Calculated properties

Q: What does r2SCAN give for an O atom (bonded to 3 In and 1 Zn at 1.98 to 2.38 Å) in amorphous oxide with a metal composition of In:Ga:Zn = 4:2:3 (defect-free quenched configuration #4) (remark: such values missed their lab check; a learned potential made the glass)?
A: The ¹⁷O C_Q is 2.61 MHz and the ηQ is 0.51.

Q: What does HSE06 on r²SCAN geometries give for an O atom (bonded to 1 In and 2 Zn; 3.89 Å from the defect) at an O vacancy holding one H (charge -1; as H on metal; the missing O was bonded to 1 Ga and 3 Zn; nearest metals Ga at 1.7 Å, Zn at 2.0 Å, Zn at 2.7 Å, Zn at 3.1 Å and Zn at 3.2 Å) in amorphous oxide with a metal composition of In:Ga:Zn = 1:3:6 (remark: such values missed their lab check; a learned potential made the glass; it may ionize in a larger cell; metals trap two of the electrons, and in HSE06 such forms are almost never as stable as charge +1)?
A: The ¹⁷O C_Q is 4.85 MHz.

Task: estimate the LAK on r²SCAN geometries result for an O atom (bonded to 1 In and 2 Ga at 1.81 to 2.18 Å) in amorphous In-Ga-Zn oxide (In:Ga:Zn = 2:2:1) (defect-free, quenched sample 1) (remark: such values missed their lab check; a learned potential made the glass).
Answer: ¹⁷O C_Q 5.73 MHz

Task: estimate the LAK on r²SCAN geometries result for an O atom (bonded to 2 Ga and 1 Zn; 3.72 Å from the defect) at interstitial H (charge -1; as H on metal; nearest metals Zn at 1.6 Å, Zn at 1.8 Å, In at 2.7 Å, Zn at 3.2 Å and Zn at 3.6 Å) in melt-quenched amorphous InGaZnO4 (quench rate 270 K/ps) (remark: such values missed their lab check; a learned potential made the glass; the structure isn't a minimum in HSE06; usually not the lowest form at this charge).
Answer: ¹⁷O C_Q 4.73 MHz

Task: estimate the r2SCAN result for an O atom (bonded to 2 In and 2 Zn; 2.53 Å from the defect) at interstitial H (charge -1; as a hydroxyl; nearest metals Zn at 2.3 Å, In at 2.6 Å, In at 2.8 Å, Zn at 2.9 Å and In at 2.9 Å) in amorphous oxide with a metal composition of In:Ga:Zn = 5:1:6 (remark: such values missed their lab check; a learned potential made the glass; it may ionize in a larger cell; metals trap two of the electrons, and in HSE06 such forms are almost never as stable as charge +1).
Answer: ¹⁷O C_Q 1.57 MHz and ηQ 0.70

Task: estimate the HSE06 on r²SCAN geometries result for an O atom (bonded to 3 In and 1 Zn at 1.96 to 2.30 Å) in amorphous In-Ga-Zn oxide (In:Ga:Zn = 2:1:1) (defect-free, quenched sample 4) (remark: such values missed their lab check; a learned potential made the glass).
Answer: ¹⁷O C_Q -2.42 MHz

Task: estimate the r2SCAN result for an O atom (bonded to 3 In and 1 Ga; 2.87 Å from the defect) at interstitial H (charge -1; as a hydroxyl; nearest metals In at 2.7 Å, In at 2.7 Å, In at 2.7 Å, Ga at 2.8 Å and In at 3.2 Å) in In-Ga-O in the amorphous phase (In:Ga at. ratio 3:1) (remark: such values missed their lab check; a learned potential made the glass; metals trap two of the electrons, and in HSE06 such forms are almost never as stable as charge +1; includes a lasting rearrangement of the glass).
Answer: ¹⁷O C_Q 3.39 MHz and ηQ 0.56

Task: estimate the HSE06 on r²SCAN geometries result for an O atom (bonded to 3 In; 2.69 Å from the defect) at interstitial H (charge -1; as a hydroxyl; nearest metals In at 2.7 Å, In at 2.9 Å, In at 2.9 Å, In at 3.0 Å and In at 3.2 Å) in am-In2O3 (remark: such values missed their lab check; a learned potential made the glass; the structure isn't a minimum in HSE06; it may ionize in a larger cell; metals trap two of the electrons, and in HSE06 such forms are almost never as stable as charge +1; includes a lasting rearrangement of the glass).
Answer: ¹⁷O C_Q 5.55 MHz

Q: What does r²SCAN with semicore states give for an O atom (bonded to 2 In and 1 Ga at 1.94 to 2.13 Å) in In-Ga-O in the amorphous phase (In:Ga at. ratio 1:2) (defect-free quenched configuration #1) (remark: such values missed their lab check; a learned potential made the glass)?
A: The ¹⁷O C_Q is 5.14 MHz.

Q: What does LAK on r²SCAN geometries give for an O atom (bonded to 3 In and 1 Zn; 3.10 Å from the defect) at interstitial H (charge +1; as a hydroxyl; nearest metals Zn at 2.2 Å, Zn at 2.4 Å, Zn at 2.5 Å, In at 2.6 Å and In at 2.7 Å) in amorphous In-Zn oxide (In:Zn = 1:1) (remark: such values missed their lab check; a learned potential made the glass; includes a lasting rearrangement of the glass)?
A: The ¹⁷O C_Q is 2.83 MHz.

Task: estimate the r2SCAN result for an O atom (bonded to 2 In and 1 Zn at 1.93 to 2.09 Å) in In-Zn-O in the amorphous phase (In:Zn at. ratio 5:1) (defect-free quenched configuration #2) (remark: such values missed their lab check; a learned potential made the glass).
Answer: ¹⁷O C_Q 4.78 MHz and ηQ 0.81

Task: estimate the LAK on r²SCAN geometries result for an O atom (bonded to 4 Zn; 3.04 Å from the defect) at interstitial H (charge -1; as H on metal; nearest metals Zn at 1.6 Å, Zn at 1.7 Å, Zn at 2.6 Å, Zn at 2.6 Å and Zn at 2.8 Å) in In-Zn-O in the amorphous phase (In:Zn at. ratio 1:3) (remark: such values missed their lab check; a learned potential made the glass; usually not the lowest form at this charge; includes a lasting rearrangement of the glass).
Answer: ¹⁷O C_Q -1.83 MHz

Q: What does HSE06 on r²SCAN geometries give for an O atom (bonded to 1 In, 1 Ga and 1 Zn; to 1 In, 1 Ga and 2 Zn without the defect; 2.39 Å from the defect) at an O vacancy (charge +2; the missing O was bonded to 2 In, 1 Ga and 1 Zn; nearest metals In at 2.1 Å, Ga at 2.2 Å, Zn at 2.5 Å, Zn at 3.6 Å and In at 3.6 Å) in amorphous oxide with a metal composition of In:Ga:Zn = 1:3:2 (remark: such values missed their lab check; a learned potential made the glass)?
A: The ¹⁷O C_Q is 5.29 MHz.

Q: What does HSE06 on r²SCAN geometries give for an O atom (bonded to 4 In; 3.24 Å from the defect) at interstitial H (charge +1; as a hydroxyl; nearest metals Ga at 2.5 Å, In at 2.5 Å, In at 2.5 Å, Zn at 2.7 Å and In at 3.3 Å) in amorphous oxide with a metal composition of In:Ga:Zn = 4:1:1 (remark: such values missed their lab check; a learned potential made the glass)?
A: The ¹⁷O C_Q is 2.51 MHz.

Task: estimate the LAK on r²SCAN geometries result for an O atom (bonded to 3 In at 2.08 to 2.20 Å) in amorphous oxide with a metal composition of In:Ga:Zn = 10:1:1 (defect-free quenched configuration #1) (remark: such values missed their lab check; a learned potential made the glass; the sign means little, as η is near 1).
Answer: ¹⁷O C_Q -5.53 MHz

Task: estimate the LAK on r²SCAN geometries result for an O atom (bonded to 4 Zn; 2.68 Å from the defect) at interstitial H (charge -1; as H on metal; nearest metals Zn at 1.6 Å, Zn at 1.8 Å, Zn at 1.9 Å, Zn at 3.3 Å and Zn at 3.4 Å) in amorphous Ga-Zn oxide (Ga:Zn = 1:5) (remark: such values missed their lab check; a learned potential made the glass; usually not the lowest form at this charge).
Answer: ¹⁷O C_Q 1.61 MHz

Task: estimate the LAK on r²SCAN geometries result for an O atom (bonded to 1 In, 1 Ga and 2 Zn; 2.87 Å from the defect) at an O vacancy (charge +2; the missing O was bonded to 2 In, 1 Ga and 1 Zn; nearest metals Zn at 1.9 Å, Ga at 2.0 Å, In at 2.4 Å, In at 2.6 Å and Ga at 3.3 Å) in amorphous oxide with a metal composition of In:Ga:Zn = 2:1:2 (remark: such values missed their lab check; a learned potential made the glass).
Answer: ¹⁷O C_Q -3.11 MHz

Task: estimate the HSE06 on r²SCAN geometries result for an O atom (bonded to 2 Ga and 1 Zn; 2.69 Å from the defect) at interstitial H (charge -1; as a hydroxyl; nearest metals Ga at 2.4 Å, In at 2.6 Å, Zn at 2.9 Å, Ga at 3.1 Å and Ga at 3.3 Å) in amorphous oxide with a metal composition of In:Ga:Zn = 1:1:2 (remark: such values missed their lab check; a learned potential made the glass; metals trap two of the electrons, and in HSE06 such forms are almost never as stable as charge +1; includes a lasting rearrangement of the glass).
Answer: ¹⁷O C_Q -5.00 MHz

Q: What does HSE06 on r²SCAN geometries give for an O atom (bonded to 2 Ga and 1 Zn at 1.79 to 1.93 Å) in amorphous Ga-Zn oxide (Ga:Zn = 5:1) (defect-free, quenched sample 1) (remark: such values missed their lab check; a learned potential made the glass)?
A: The ¹⁷O C_Q is 4.72 MHz.

Task: estimate the LAK on r²SCAN geometries result for an O atom (bonded to 1 In, 1 Ga and 2 Zn; 3.74 Å from the defect) at interstitial H (charge -1; as a hydroxyl; nearest metals Ga at 2.5 Å, In at 2.5 Å, In at 2.6 Å, In at 2.7 Å and Zn at 2.8 Å) in amorphous oxide with a metal composition of In:Ga:Zn = 1:1:4 (remark: such values missed their lab check; a learned potential made the glass; it may ionize in a larger cell; metals trap two of the electrons, and in HSE06 such forms are almost never as stable as charge +1; includes a lasting rearrangement of the glass; the sign means little, as η is near 1).
Answer: ¹⁷O C_Q 2.66 MHz

Q: What does LAK on r²SCAN geometries give for an O atom (bonded to 2 Ga and 1 Zn at 1.84 to 2.02 Å) in Ga-Zn-O in the amorphous phase (Ga:Zn at. ratio 1:1) (defect-free quenched configuration #2) (remark: such values missed their lab check; a learned potential made the glass)?
A: The ¹⁷O C_Q is 4.96 MHz.